{"formula": "ordered Ga₀.₆Al₀.₄Sb", "sg": "Imm2", "case": "(100) surface plane, 4.3 Å film", "xc": "PET-OMAD-S (machine-learned potential)", "surface energy [J/m2]": 0.49}
{"formula": "PdPtF6", "sg": "R-3", "case": "(11-20) surface, 5.3 Å film", "xc": "PET-MAD-S 1.6 (machine-learned potential)", "surface energy [J/m2]": 0.84}
{"formula": "tungsten vanadium oxide WVO₄", "sg": "Cmmm", "xc": "WC", "remark": "doubtful: it includes the strain energy of another functional's geometry", "energy of formation [eV/atom]": -2.28}
{"formula": "hcp Y", "case": "(101̄0) surface plane, 18.7 Å film", "experimental value": "Y (P63/mmc): work function 3.07 eV (thermionic)", "xc": "r²SCAN", "work function [eV]": 3.38}
{"formula": "zinc-blende GaSb", "sg": "F-43m", "case": "(110) surface, 4.3 Å film", "xc": "LDA", "mean distance to the nearest neighbour [Å]": 2.582, "distance between the film's outermost nuclei [Å]": 2.721, "shortest distance between two atoms [Å]": 2.582}
{"formula": "zirconium tin sulfide ZrSnS₄", "case": "film with its surfaces parallel to the (110) planes, about 8 Å thick ({100} on the underlying cubic axes), with Te for the outermost S", "xc": "r²SCAN", "ionization energy [eV]": 5.81}
{"formula": "ordered SnSe₀.₅S₁.₅", "sg": "P3̄m1", "case": "two-dimensional crystal, 2 layers", "xc": "PBE+D3(BJ)", "mean distance to the nearest neighbour [Å]": 2.612, "height between the outermost atoms [Å]": 9.162, "mean spacing of the layers [Å]": 5.886}
{"formula": "SnSi3", "sg": "C2/m", "case": "(110) surface, 11.6 Å film, hydrogen-capped", "xc": "GGA-PBEsol", "electron affinity [eV]": 3.71}